Computed values

amorphous gallium zinc oxide with an atomic Ga:Zn ratio of 1:2, Zn atom (neighbours O at 1.97, 2.02, 2.03 and 2.10 Å; nearest metal Ga at 2.86 Å; 3.79 Å from the defect) at an O vacancy (charge +2; the missing O was bonded to 1 Ga and 3 Zn; nearest metals Ga at 2.1 Å, Zn at 2.4 Å, Zn at 2.4 Å, Zn at 2.6 Å and Zn at 3.3 Å)
functional: r²SCAN
remark: such values missed their lab check; a learned potential made the glass; includes a lasting rearrangement of the glass
zinc-67 quadrupolar coupling C_Q: 18.0 MHz
ηQ: 0.64